Simulation summary

We ran r²SCAN on IGZO (No. 160) (+1.5% uniaxial strain along [1-100]) and found that its mean transverse strain is -0.519 %.
We ran PET-OMat-S (machine-learned potential) on Au₃Cu (No. 221) (+3.6% shear strain between [110] and [001]) and found that its lowest optical phonon at the zone centre (negative if imaginary) is 70.09 cm⁻¹.
When RbBeAs (P-6m2) is calculated with PBEsol, the bulk modulus is 41 GPa.
When Ta₂AuZn (No. 35) is calculated with PBEsol, the bulk modulus is 177 GPa.
We ran r²SCAN on Pb2AlTaO6 (Fm-3m) (at 6 GPa) (remark: without LO-TO splitting) and found that its highest zone-center phonon is 870 cm⁻¹.
We ran LDA on CdGa₂HfO₆ (No. 164) and found that its calculated smallest direct gap is 1.127 eV.
We ran HSE06 on Ta₄GeSi (No. 97) and found that its calculated band gap is 0.00 eV.
We ran PBEsol on strontium aluminate (No. 227) and found that its hole mass (harmonic mean over directions) is 1.978 m_e, its shear modulus (Hill average) is 34.10 GPa, its Young's modulus (Hill average) is 95.45 GPa, its elastic constant C11 is 174.9 GPa and its elastic constant C12 is 149.9 GPa.
We ran r²SCAN on Sr₂Rh₂GeSi (No. 99) and found that its resistivity from phonons at 300 K (in the basal plane) is 27.24 μΩ cm, its resistivity from phonons at 300 K (along c) is 19.04 μΩ cm, its electron-phonon coupling constant λ is 0.234 and its electrons' mean free path at 300 K is 9.940 nm.
When Mg₃Sc₂Os (No. 123) is calculated with WC (remark: doubtful: it includes the strain energy of another functional's geometry), the formation energy is -0.23 eV per atom.
When C₂GeSi (No. 156) is calculated with HSE06, the calculated band gap is 0.00 eV.
We ran HSE06 on Zr4InO2S (P-6m2) (remark: doubtful: it includes the strain energy of another functional's geometry) and found that its formation energy is -1.68 eV per atom.